Calculated properties

* PtPd2Te6 in P-3m1, #164, I dopant on a Te site (site 2 of 3), 1 in 24: optB88-vdW electronic DOS in a window of about ±0.4 eV centered on the Fermi energy 0.502 states/eV per atom
* Cr4N(010) surface in Fdd2, #43, 9.2 Å film: r2SCAN electronic DOS in a window of about ±0.2 eV centered on the Fermi energy 0.858 states/eV per atom
* La2PdNiSb2(11-20) surface in P-6m2, #187, 9.0 Å film: HSE06 calculated direct gap Eg,dir 0.790 eV
* Sc6In2N in Fm-3m, #225: PET-MAD-S 1.6 (machine-learned potential) K0 75 GPa
* Ag3Zn3Al in P6_3/m, #176, neutral Al on the Zn site, 28-atom cell, from the pure elements: PBEsol (remark: doubtful) defect formation energy 0.09 eV
* Mg5Ni in P4/mmm, (101) surface, 9.0 Å film: HISS work function 3.31 eV
* NaPbIrH6 in F-43m, #216, Sb dopant on a Pb site, 1 in 4: PBEsol total spin moment ms of the cell 0.926 μ_B, max. atomic spin moment ms 0.148 μ_B
* Sr2Ir, (110) thin film, about 8 Å thick, with Co for the outermost Ir: HSE06 (remark: doubtful) work function 2.72 eV